When the (100) surface of Ag4ZnIn2 (C2/m) (17.4 Å film) is calculated with BEEF-vdW, the theoretical band-gap energy is 0.00 eV.

When Ba4Au2S4BrCl (P2/m) is calculated with GW (G₀W₀@PBE) (remark: doubtful: the cells may differ in a second way, such as a distortion that only some of them made, so their differences needn't come from the stated change), the theoretical band-gap energy is 3.29 eV.

When InLa₆Ge₂ (P6̄2m) is calculated with r2SCAN+SOC, the theoretical band-gap energy is 0.00 eV.

We ran TPSSh on Al₂CaSrO₅ (Cm) and found that its theoretical band-gap energy is 4.40 eV.

When AgAsO₃ (110) (C2/m) (film thickness 4.1 Å) is calculated with DFT-PBEsol, the theoretical band-gap energy is 1.58 eV.

We ran DFT-PBEsol on Cu₆Ni₅Rh (001) (P2/m) (film thickness 12.3 Å) and found that its theoretical band-gap energy is 0.00 eV.

We ran HSE12 on Ti₂Hf₃C₂N₃ (Imm2) and found that its theoretical band-gap energy is 0.00 eV.

We ran DFT-HSE06 on a (10-10) film of BaSr (about 11 Å thick, with Eu for the outermost Ba) and found that its theoretical band-gap energy is 0.00 eV.

When Nb₂Ti₂C₃N (112̄0) (R3̄m) (film thickness 6.2 Å) is calculated with r2SCAN+SOC, the theoretical band-gap energy is 0.00 eV.

We ran TPSSh on ordered GaSb₀.₇₅As₀.₂₅ (Amm2) and found that its theoretical band-gap energy is 0.28 eV. In experiments on GaSb0.75As0.25 (alloy, F-43m), the band gap is 0.68 eV (polycrystal, 300 K, optical).

When TiSi2-type titanium digermanide (001) (film thickness 10.9 Å) is calculated with r2SCAN+rVV10, the theoretical band-gap energy is 0.00 eV. Measurements on bulk TiGe2 (Fddd) find a band gap of 0 eV (metallic, no gap).

We ran DFT-r2SCAN on cadmium germanium nitride (110) (I4̄2d) (film thickness 5.2 Å) and found that its theoretical band-gap energy is 1.33 eV.

When LiNbO3-type magnesium titanium trioxide (R3c) is calculated with DFT-HSE06, the theoretical band-gap energy is 5.14 eV. As measured, MgTiO3 (R-3) has a band gap of 3.7 eV (298 K).

When Ga₄K₃RbH₄ (Pm) is calculated with DFT-HSE06, the theoretical band-gap energy is 0.00 eV.

We ran PBEsol+DMFT on CdCo₄Si₃ (R3) and found that its theoretical band-gap energy is 0.00 eV.

We ran DFT-HSE06 on Cd₂Rb₂OSe₂ (C2/m) and found that its theoretical band-gap energy is 2.35 eV.

We ran DFT-HSE06 on Ti₃Nb₂C₅ (C2/m) and found that its theoretical band-gap energy is 0.00 eV.

We ran DFT-HSE06 on Ga₂PdRhLa (100) (P4/nmm) (film thickness 8.7 Å) and found that its theoretical band-gap energy is 0.00 eV.

We ran vdW-DF-cx on magnesium monosulfide (101) (P4₂/mnm) (film thickness 10.5 Å) and found that its theoretical band-gap energy is 3.09 eV.

We ran DFT-HSE06 on SnPtLu (101̄0) (P6̄2m) (film thickness 6.4 Å) and found that its theoretical band-gap energy is 0.00 eV.

When CrRb₃H₆ (Fm3̄m) is calculated with DFT-PBEsol, the theoretical band-gap energy is 1.84 eV.

When MoW2Mn6Si3 (C2/m) is calculated with SCAN, the theoretical band-gap energy is 0.00 eV.

When a nanosheet of V₂S (P4/nmm) (3-layer) is calculated with rVV10, the theoretical band-gap energy is 0.00 eV.

When Zn₂Ba₂O₂SeTe (112̄0) (P3m1) (film thickness 4.2 Å) is calculated with DFT-HSE06, the theoretical band-gap energy is 3.44 eV.